First-principles data

optB88-vdW run on In₃Ga₃Sb₅As in No. 8 (remark: doubtful: it includes the strain energy of another functional's geometry) finished: formation energy referenced to the R3m phases of InGaSb₂ and InGaAs₂ = -4.054 meV atom⁻¹
HSE06@PBE run on (11-20)-oriented CdZnSeTe surface in No. 160, t_film = 4.4 Å finished: E_vac − E_VBM = 6.14 eV
RPBE run on Na2Li4MnCl8 in I4/mmm finished: largest single-site spin moment (m_max) = 4.363 μB
DFT (PBEsol) run on AlSb, (11-20) surface slab, slab thickness of about 11 Å finished: E_vac − E_VBM = 5.04 eV
DFT (PBE) run on (0001)-oriented hexagonal close-packed Rh surface, t_film = 17.5 Å finished: surface energy γ = 1.96 J m-2
PET-OMAD-S+D3(BJ) (machine-learned potential) run on CdZn₃Se₂Te₂ in No. 35 finished: V/N = 25.6 Å³ per atom
DFT (PBEsol) run on rock-salt KCl in Fm-3m, S substituting for Cl, 1 in 16 finished: substitutional energy = 3.63 eV
PBE+D3(BJ) run on InGaSeTe, neutral selenium antisite on the tellurium site in a sheet, 36-atom supercell (remark: doubtful) finished: E_vac − E_VBM = 4.99 eV
DFT (PBEsol) run on CsRbZn2Br6 in P-6m2 finished: volumetric mass density = 4.562 g/cm^3, mean nearest-neighbour distance = 2.826 Å, cell length a = 7.422 Å, c-axis length = 6.322 Å, mean nearest-neighbour (NN) distance of cesium for a coordination number of 12 = 3.786 Å, mean nearest-neighbour (NN) distance of rubidium for a coordination number of 12 = 3.785 Å
r2SCAN meta-GGA run on RbCdScN2 in Pmm2, Cs substituting for Rb, 1 in 6 finished: substitutional energy = 0.01 eV
DFT (PBE) run on NbW₂GeSi₅ in No. 8, neutral germanium antisite on the tungsten site (next to 2 Ge and 8 Si), 27-atom supercell finished: average DOS within approximately ±0.4 eV of the Fermi level = 0.253 states/eV per atom
DFT (PBEsol) run on (100)-oriented delta-NbNi₃ surface, t_film = 4.2 Å finished: average DOS within approximately ±0.2 eV of the Fermi level = 0.936 states/eV per atom
DFT-LDA run on wurtzite ZnTe (remark: doubtful: it includes the strain energy of another functional's geometry) finished: ΔE_f = -0.39 eV/atom; vs expt.: ZnTe (F-43m): formation enthalpy -28.1 kcal/mol, or -0.609 eV/atom (298 K)
DFT (PBE) run on TaW₃N₄ in No. 5, neutral carbon in an interstitial position, 24-atom supercell finished: largest displacement of a host atom = 0.695 Å
DFT-LDA run on TiNbAl6 in C2/m, neutral Al vacancy (next to 8 Al, 1 Nb and 3 Ti), 24-atom cell, from the pure elements (remark: doubtful: it includes the strain energy of another functional's geometry) finished: defect formation enthalpy ΔH_f = 2.89 eV
DFT (PBE) run on NbSe2, neutral Se vacancy in a sheet, 36-atom cell finished: vacuum work function = 5.10 eV
DFT-LDA run on (11-20)-oriented TiMoC surface in No. 156, t_film = 6.0 Å finished: vacuum work function = 3.84 eV
LAK run on (11-20)-oriented RbYS₂ surface in No. 166, t_film = 4.1 Å (remark: doubtful: it includes the strain energy of another functional's geometry) finished: surface energy γ = 0.54 J m-2
WC run on InGaBi₂ in No. 166 finished: V/N = 28.2 Å³ per atom
PW91 run on (110)-oriented CoAuCuIn surface in No. 216, t_film = 6.4 Å (remark: doubtful) finished: vacuum work function = 4.62 eV
DFT (PBE) run on InGaAl₂O₆ in No. 8 finished: VRH shear modulus G = 64.50 GPa, VRH Young's modulus = 169.6 GPa
DFT-LDA run on InSiGeNbO₈ in No. 119 (remark: doubtful: it includes the strain energy of another functional's geometry) finished: formation energy referenced to the I-4m2 phases of InSi₂NbO₈ and InGe₂NbO₈ = 6.824 meV atom⁻¹
DFT (PBEsol) run on AgBiMo₂O₈ in No. 82 finished: ΔE_f = -1.65 eV/atom
DFT (PBE) run on Al3GaB2P6 in Pm finished: volumetric mass density = 2.822 g/cm^3, mean nearest-neighbour distance = 2.161 Å, cell length a = 6.436 Å, cell length b = 3.635 Å, c-axis length = 9.011 Å, cell angle beta (conventional cell) = 91.52 °
PET-OMat-S (machine-learned potential) run on FeB-type HfSi in No. 62, neutral hafnium vacancy, hafnium-rich, 32 atoms/cell finished: defect formation enthalpy ΔH_f = 3.39 eV
MACE-MPA-0 (machine-learned potential) run on In₂GaAl₃N₆ in No. 156, neutral indium antisite on the aluminum site (site 2 of 3), vs. pure elements, 36 atoms/cell finished: defect formation enthalpy ΔH_f = 2.90 eV
DFT (PBE) run on MgZn₅O₆ in No. 146, neutral zinc vacancy (site 3 of 3), 24-atom supercell (remark: doubtful: the moment doesn't fit the electron count, so bands are partly filled on this k-mesh) finished: computed maximum gap around the Fermi energy = 1.355 eV, computed energy separation between the highest filled and lowest empty states = 0.000 eV
DFT (PBE) run on Sn3C2Ge in I-4m2, neutral C vacancy, 30-atom cell, from the pure elements (remark: doubtful: it includes the strain energy of another functional's geometry) finished: defect formation enthalpy ΔH_f = -1.63 eV
PET-OMat-S (machine-learned potential) run on LiYHfZr in No. 156 finished: ΔE_f = 0.17 eV/atom
HSE06 hybrid DFT run on ScGaGeSiO7 in P1 finished: computed maximum gap around the Fermi energy = 5.825 eV, computed energy separation between the highest filled and lowest empty states = 5.825 eV
DFT (PBE) run on MgPdPt₂N₃F₃ in No. 6 finished: V/N = 13.8 Å³ per atom
MACE-MPA-0 (machine-learned potential) run on Sc2InGaAl4O12 in P1 finished: polycrystalline shear wave velocity = 4.251 km s⁻¹, elastic Debye temperature θ_D = 627.0 K